DFT results

| Crystal | System | Method | Remark | Result |
|---|---|---|---|---|
| reaction Ru(Me-amd)2(CO)2* → Ru(Me-amd)2(CO)* + CO* on Ru(0001) precovered with 1.9 Me-amd per nm² | 1.59 nm² cell, Me-amd: N,N'-dimethylacetamidinate | optB88-vdW//rev-vdW-DF2 | the same calculation in rev-vdW-DF2 missed its lab check on clean surfaces' barriers; no saddle, as the path falls straight to the products | energy of the proposed path's top above the adsorbed reactant 0.20 eV; energy of the proposed path's top relative to the gas-phase reactant -3.40 eV |
| a-InGaO (In:Ga = 3:1) | O atom (bonded to 3 In and 1 Ga; 2.62 Å from the defect) at interstitial H (charge +1; as a hydroxyl; nearest metals Ga at 2.5 Å, In at 2.6 Å, In at 2.9 Å, In at 3.0 Å and In at 3.1 Å) | HSE06 on r2SCAN geometries | such values missed their lab check; a learned potential made the glass | quadrupole coupling C_Q of ¹⁷O -4.66 MHz |
| MoO2Cl2 on the Si-terminated tetragonal MoSi2(112) surface at an initial I coverage of 5.6 atoms/nm² | simulation cell of 1.24 nm² in the surface plane | optB88-vdW//rev-vdW-DF2 | the same calculation in rev-vdW-DF2 missed its lab check on clean surfaces; the surface itself rearranges; the layer rearranges into a higher form than its reference, and a lower one may exist; the search may have missed a lower arrangement of the layer | adsorption energy (negative if bound) -1.65 eV |
| amorphous In-Ga-Zn-O (In:Ga:Zn = 4:1:1) | O atom (bonded to 1 In and 2 Zn; 3.69 Å from the defect) at an O vacancy with one H 3.2 Å away (charge -1; as H on metal; the missing O was bonded to 2 In, 1 Ga and 1 Zn; the metals nearest to the vacant site are Ga at 1.5 Å, In at 1.9 Å, In at 2.1 Å, Ga at 3.7 Å and In at 3.8 Å) | r2SCAN meta-GGA | not checked against measurements; a learned potential made the glass; it may ionize in a larger cell; metals trap two of the electrons, and in HSE06 such forms are almost never as stable as charge +1; includes a lasting rearrangement of the glass; without the cell's charged background, about 0.2 eV higher per unit of positive charge; with the core hole its sign may differ | initial-state O 1s binding-energy shift (relative to its element's mean in the defect-free film) -0.57 eV; initial-state O 1s binding-energy shift (relative to the same atom without the defect) 0.08 eV |